r2SCAN+SOC predicts that the point defect W_Cu in Cu3AsS4 [P-43m] (1 out of 12) has a density of states within about 0.4 eV of the Fermi level of 0.315 states/eV per atom.
hybrid DFT (HSE06) predicts that the point defect Ge_Si in CrB-type zirconium monosilicide (1 out of 12) has a density of states within about 0.4 eV of the Fermi level of 0.265 states/eV per atom.
MVS predicts that the point defect Cr_Mo (next to 4 S and 2 Se) in Mo2V2S3Se5 [Pm] (1 out of 4) (remark: doubtful: the cells may be in different spin or electronic states, so their differences needn't come from the stated change) has a density of states within about 0.4 eV of the Fermi level of 0.389 states/eV per atom and a net spin moment of the cell of 3.084 μB.
hybrid DFT (HSE06) predicts that the point defect Ta_W^0 in tantalum tungsten molybdenum nitride (TaWMo3N5) [P3m1] (40-atom supercell) has a density of states within about 0.4 eV of the Fermi level of 0.350 states/eV per atom.
hybrid DFT (HSE06) predicts that the point defect Sb_i^0 in nickel gold antimonide (NiAu2Sb6) [P-31m] (27-atom supercell) has a density of states within about 0.4 eV of the Fermi level of 0.422 states/eV per atom.
In experiments on Cr3Se4 (C2/m), the ordered moment is 4 μB (for Cr, 4.2 K, Cr I site). vdW-DF gives Cr3Se4 [P-1] a density of states within about 0.4 eV of the Fermi level of 0.353 states/eV per atom and a largest spin moment on one atom of 3.522 μB.
DFT (PBEsol) gives the point defect Al_Nb in A15 niobium-germanium [Pm-3n] (1 out of 24) (remark: doubtful: the average over energy may be far from the value at the Fermi level itself, and can even change the other way) a density of states within about 0.4 eV of the Fermi level of 0.906 states/eV per atom.
r2SCAN+D3(BJ) predicts that HfTaS2Te2 [P3m1] has a density of states within about 0.4 eV of the Fermi level of 0.427 states/eV per atom.
r2SCAN+rVV10 predicts that Y4CS3 [I4/mmm] has a density of states within about 0.4 eV of the Fermi level of 0.285 states/eV per atom.
DFT (PBEsol) gives the point defect C_i^0 in Hf3C2Sb [P63/mmc] (36-atom supercell) a density of states within about 0.4 eV of the Fermi level of 0.300 states/eV per atom.
SCAN gives HfZrCGe [P-6m2] a density of states within about 0.4 eV of the Fermi level of 0.353 states/eV per atom.
hybrid DFT (HSE06) gives Pb substituting for Sn in BaAu2Sn [P63/mmc] (1 in 8) a density of states within about 0.4 eV of the Fermi level of 0.386 states/eV per atom.
DFT (r2SCAN) predicts that the point defect Al_i^0 in hafnium niobium aluminum carbide (Hf4Nb2Al3C3) [C2/c] (24-atom supercell) has a density of states within about 0.4 eV of the Fermi level of 0.327 states/eV per atom.
HSE12 predicts that the point defect P_Si (site 2 of 2) in Ge9Si2C [P3m1] (1 out of 6) has a density of states within about 0.4 eV of the Fermi level of 0.100 states/eV per atom.
rev-vdW-DF2 gives the point defect In_Ti in HfTiS2Se2 [P2/m] (1 out of 4) a density of states within about 0.4 eV of the Fermi level of 0.254 states/eV per atom.
rev-vdW-DF2 predicts that a neutral N interstitial in MgZr3N [Cmcm] (30-atom cell) has a density of states within about 0.4 eV of the Fermi level of 0.639 states/eV per atom.
r2SCAN+rVV10 gives the point defect V_Sn^0 in silver copper tin selenide (AgCu2SnSe4) [I-42m] (32-atom supercell) a density of states within about 0.4 eV of the Fermi level of 0.620 states/eV per atom.
DFT (r2SCAN) predicts that Sc substituting for Ta in Ta3W2Mo3 [R-3m] (1 in 12) has a density of states within about 0.4 eV of the Fermi level of 0.638 states/eV per atom.
GAM gives the Ti-Ni-Ag-Al compound Ti3NiAgAl [I4/mmm] a density of states within about 0.4 eV of the Fermi level of 1.087 states/eV per atom.
hybrid DFT (HSE06) gives the Mn-Fe-Ga compound MnFeGa12 [Amm2] a density of states within about 0.4 eV of the Fermi level of 0.233 states/eV per atom.
DFT (PBEsol) predicts that the point defect Hf_Ta in Ta-Co compound TaCo2 [Fd-3m] (1 out of 8) has a density of states within about 0.4 eV of the Fermi level of 1.365 states/eV per atom, a spin polarisation near the Fermi level of -12.87 % and a largest spin moment on one atom of 0.369 μB.
BEEF-vdW predicts that the Nb-Cr-Mn-Ru compound Nb2CrMn3Ru6 [C2/m] has a density of states within about 0.4 eV of the Fermi level of 0.833 states/eV per atom, a spin polarisation near the Fermi level of 55.94 % and a largest spin moment on one atom of 3.221 μB.
DFT (r2SCAN) gives bismuth cobalt fluoride (BiCo2F9) [P321] (remark: not the ground state; doubtful: the cell's symmetry or starting geometry may have kept it from a lower structure) a density of states within about 0.4 eV of the Fermi level of 0.392 states/eV per atom and a spin polarisation near the Fermi level of -92.91 %.
optB88-vdW predicts that Sr2AgGa4Ge3 [C222] has a density of states within about 0.4 eV of the Fermi level of 0.316 states/eV per atom.